{"compound": "wurtzite Al₀.₇₅Sc₀.₂₅N in which Zn replaces 6.25% of the cations and 2.08% of the N sites are left vacant for charge compensation", "system": "fully relaxed, single Al₃₃Sc₁₂Zn₃N₄₇ SQS", "method": "r²SCAN+rVV10", "static permittivity perpendicular to c (at fixed strain)": 9.19, "static permittivity along c (at fixed strain)": 11.70}
{"compound": "Be-substituted wurtzite ZnO (25% cation-site substitution)", "system": "(0001) film, -1% biaxial strain, one Zn₃₆Be₁₂O₄₈ SQS", "method": "r²SCAN+rVV10", "remark": "not checked against measurements", "static permittivity perpendicular to c (at fixed strain)": 8.32, "static permittivity along c (at fixed strain)": 9.64}
{"compound": "GaN (wurtzite), Be content 12.5% and Ti content 12.5% of cation sites", "system": "fully relaxed, single Ga₃₆Be₆Ti₆N₄₈ SQS", "method": "r²SCAN", "remark": "not checked against measurements", "static permittivity perpendicular to c (at fixed strain)": 11.02, "static permittivity along c (at fixed strain)": 13.28}
{"compound": "Sc-substituted wurtzite GaN (12.5% cation-site substitution)", "system": "fully relaxed, single Ga₄₂Sc₆N₄₈ SQS", "method": "r²SCAN+rVV10", "remark": "not checked against measurements", "static permittivity perpendicular to c (at fixed strain)": 9.98, "static permittivity along c (at fixed strain)": 11.38}
{"compound": "AlN (wurtzite), Mg content 16.7% and Si content 16.7% of cation sites", "system": "(0001) film, -3% biaxial strain, one Al₃₂Mg₈Si₈N₄₈ SQS", "method": "PBEsol", "remark": "not checked against measurements", "static permittivity perpendicular to c (at fixed strain)": 8.18, "static permittivity along c (at fixed strain)": 9.57}
{"compound": "La-substituted wurtzite GaN (16.7% cation-site substitution)", "system": "(0001) film, -3% biaxial strain, one Ga₄₀La₈N₄₈ SQS", "method": "r²SCAN", "remark": "not checked against measurements", "static permittivity perpendicular to c (at fixed strain)": 12.23, "static permittivity along c (at fixed strain)": 14.23}
{"compound": "GaN (wurtzite), Mg content 4.17% and Sn content 4.17% of cation sites", "system": "fully relaxed, single Ga₄₄Mg₂Sn₂N₄₈ SQS", "method": "HSE06", "remark": "not checked against measurements", "static permittivity perpendicular to c (at fixed strain)": 9.36, "static permittivity along c (at fixed strain)": 10.45}
{"compound": "w-Zn₀.₆₇Mg₀.₃₃O containing uncompensated V_O at 2.08% of the O sites", "system": "fully relaxed, single Zn₃₂Mg₁₆O₄₇ SQS", "method": "LDA", "remark": "not checked against measurements", "static permittivity perpendicular to c (at fixed strain)": 7.88, "static permittivity along c (at fixed strain)": 8.75}
{"compound": "wurtzite Al0.67Sc0.33N with Lu on 8.33% of the cation sites", "system": "stress-free, one quasi-random Al28Sc16Lu4N48 cell", "method": "r²SCAN", "static permittivity perpendicular to c (at fixed strain)": 9.85, "static permittivity along c (at fixed strain)": 13.63}
{"compound": "AlN (wurtzite), Mg content 16.7% and Zr content 16.7% of cation sites", "system": "(0001) film, 0% biaxial strain, one Al₃₂Mg₈Zr₈N₄₈ SQS", "method": "r²SCAN", "remark": "not checked against measurements", "static permittivity perpendicular to c (at fixed strain)": 9.47, "static permittivity along c (at fixed strain)": 12.78}
{"compound": "wurtzite GaN with Gd on 8.33% of the cation sites", "system": "(0001) film at -3% biaxial strain, one quasi-random Ga44Gd4N48 cell", "method": "r²SCAN+rVV10", "remark": "not checked against measurements", "static permittivity perpendicular to c (at fixed strain)": 9.63, "static permittivity along c (at fixed strain)": 11.06}
{"compound": "Sc-substituted wurtzite AlN (41.7% cation-site substitution)", "system": "(0001) film, 0% biaxial strain, one Al₂₈Sc₂₀N₄₈ SQS", "method": "LDA", "remark": "not checked against measurements", "static permittivity perpendicular to c (at fixed strain)": 10.18, "static permittivity along c (at fixed strain)": 15.75}